Crystal  Symmetry  Functional  Vibrational contribution to the free energy at 50 K [meV atom⁻¹]  Vibrational contribution to the free energy at 100 K [meV atom⁻¹]  Vibrational contribution to the free energy at 200 K [meV atom⁻¹]  Vibrational contribution to the free energy at 298 K [meV atom⁻¹]  Vibrational contribution to the free energy at 600 K [meV atom⁻¹]  Vibrational contribution to the free energy at 1000 K [meV atom⁻¹]
TaCu$_{3}$Se$_{3}$S  R3m  r²SCAN  30  25  5  -27  -166  -411
ordered In$_{0.875}$Al$_{0.125}$As  F$\bar{4}$3m  r2SCAN+rVV10  28  23  1  -32  -177  -429
Sr2AuN  R-3m  r²SCAN  26  19  -7  -45  -202  -470
LaCu2F6  C2/m  r²SCAN  38  34  17  -10  -135  -360
GeSi7O16  P3121  r²SCAN  102  101  94  82  16  -121
MoP2  Cmc21  r²SCAN  56  55  47  31  -57  -230
SnHfO$_{4}$  I$\bar{4}$m2  r²SCAN  68  67  58  41  -44  -213
Al$_{10}$Ge$_{2}$O$_{19}$  Cmc2$_{1}$  r²SCAN  90  89  84  74  10  -126